formula & case & method & strain energy [meV per atom] & τ [GPa] \\
\hline
cubic Co$_{3}$O$_{4}$ & sheared by +5.4% between the [001] and [110] axes & MACE-MPA-0 (machine-learned potential) & 5.343 & 3.197 \\